{"formula": "H/WSi₂(112) (tetragonal, Si termination, Cl precoverage 8.0 nm⁻²)", "case": "A = 1.24 nm²", "xc": "rev-vdW-DF2", "remark": "the surface itself rearranges; the layer rearranges into a lower form than its reference; may include a further rebuilding of the surface", "shortest H–Si bond length between adsorbate and surface [Å]": 1.58}